Compound, Space group, Method, Remark, Total magnetic moment per atom [μB/atom]
CaAuPb, "Pmmn, #59", r²SCAN, -, 0.00
RbNbO3, "P-1, #2", r2SCAN+rVV10, -, 0.00
monoclinic K2TeCl6, -, r2SCAN+rVV10, -, 0.00
beta1-NiZn, -, PBE, -, 0.00
Y2Ru2Al, "Cmce, #64", r²SCAN, -, 0.00
Mn2Ni3Sb2, "P-4m2, #115", r²SCAN, -, 1.21
Lu2HgS4, "Pnma, #62", r2SCAN+rVV10, -, 0.00
Ba2Ni2Br, "P-6m2, #187", r²SCAN, the magnetic order is undecided, 0.11
Zr2Bi2P, "P-3m1, #164", PBE, -, 0.00
AcNi2, "P6/mmm, #191", PBE, -, 0.07
Cs2Pt4CdZn, Pmma, PBE, -, 0.00
SrLaSbTe, P4/mmm, r2SCAN+rVV10, -, 0.00
CaCoSi, P4/nmm, r²SCAN, -, 0.00
Fe5AlSi4, "Immm, #71", r²SCAN, -, 0.00
BaMgGa2C6, P6mm, r²SCAN, -, 0.00
Ba2(PO4)I, "P21/c, #14", BEEF-vdW, -, 0.00
ZrCuSn, "Pnma, #62", r²SCAN, -, 0.00
NaBaRhSi, "P4/nmm, #129", r2SCAN+rVV10, -, 0.00
Pd6Bi2As, P-62m, r²SCAN, -, 0.00
CaCoGe, "Pnma, #62", r²SCAN, -, 0.00
AlAsO4, "Pnma, #62", r²SCAN, -, 0.00
BaMg2P2, P-3m1, r2SCAN+rVV10, -, 0.00
Tl3AsS4, "R3m, #160", r²SCAN, -, 0.00
HgW2Te4, "Pm, #6", vdW-DF3-opt2, -, 0.00
CaCN2, R-3m, r²SCAN, -, 0.00
Na3VO4, R3c, r²SCAN, -, 0.00
K3Mg2F7, "I4/mmm, #139", r²SCAN, -, 0.00
Rh2In2Sn, "Immm, #71", r²SCAN, -, 0.00
MgWO4·2H2O, "P21/c, #14", r²SCAN, -, 0.00
NaAlS2, "P63mc, #186", r2SCAN+rVV10, -, 0.00
KIr2As2, "I4/mmm, #139", r²SCAN, -, 0.00
ScZrOs2, "Fm-3m, #225", r²SCAN, -, 0.00